Calculated properties

r²SCAN+rVV10 gives I$_6$K$_2$RbY (R3) a calculated minimum direct band gap with spin-orbit coupling of 3.70 eV.

DFT (r2SCAN) gives Cu$_2$HfLi$_2$S$_4$ (C2/m) a calculated minimum direct band gap with spin-orbit coupling of 0.53 eV.

DFT (r2SCAN) gives NaO$_6$Rb$_3$Te$_2$ (P$\bar{3}$m1) a calculated minimum direct band gap with spin-orbit coupling of 3.87 eV.

DFT (r2SCAN) predicts that Pb2MgO5 (Cmcm) has a calculated minimum direct band gap with spin-orbit coupling of 1.04 eV.